Crystal & Space group & System & Functional & Result \\
\hline
Al₅P₂As₂Sb & I4̄m2, No. 119 & at the lattice parameters of Ga₅P₂As₂Sb & DFT-r2SCAN & calculated min. direct gap 1.270 eV \\
HfSn₂GeO₈ & Imm2, No. 44 & - & DFT-PBEsol & orientationally averaged effective hole mass (harmonic average) 1.558 m0; G_VRH 95.03 GPa; isotropic Young's modulus in the Voigt–Reuss–Hill (VRH) scheme 246.9 GPa; isotropic Poisson ratio (VRH) 0.299; aggregate compressional wave velocity VP 6.706 km/s \\
Ba₂GaNbO₆ & Fm3̄m, No. 225 & - & r²SCAN+D3(BJ)-ATM & minimum optical phonon frequency ω_min at the Γ point (imaginary modes negative) 132.3 cm-1; average electronic part of the relative permittivity 4.709; long-wavelength index of refraction (isotropic average) 2.170; Δn (ne − no) 0.000 \\
B₂PAs & I4̄2d, No. 122 & -3% uniaxial deformation along [110] & GFN1-xTB (tight binding) & calculated bandgap 1.32 eV \\